Simulation summary

1. C8H12Cl4N4O2V2 [P-1], at 1 gigapascals: r2SCAN+rVV10 magnetic moment 0.1 μB per atom
2. Ni3Cr [Pmmn]: LDA magnetic moment 0.0 μB per atom
3. TaMnSe5 [P21/m]: r2SCAN+rVV10 (remark: not the ground state) magnetic moment 0.5 μB per atom
4. Al3Co4Ta [I4/mmm]: WC magnetic moment 0.3 μB per atom
5. Ru3RhCo6 [P3m1]: r2SCAN magnetic moment 1.0 μB per atom
6. In3Mn2 [P4/m]: PBEsol (remark: not the ground state) magnetic moment 1.2 μB per atom
7. MnN2Se2 [P-3m1]: rMS-RPBEl magnetic moment 0.6 μB per atom
8. VMn3Ag3S8 [R-3m], lattice parameters set to Ag3Mn3VSe8 values: HSE06 magnetic moment 0.9 μB per atom
9. trinickel silicide [Fm-3m], lattice parameters set to Mn3Si values: HISS magnetic moment 0.5 μB per atom
10. iron monostannide [P6/mmm]: LDA magnetic moment 0.7 μB per atom
11. inverse trirutile V2WO6, +0.75% [100] uniaxial strain: PBEsol magnetic moment 0.4 μB per atom
12. Ni5Si [Cmmm], FM ordering: TASK magnetic moment 0.3 μB per atom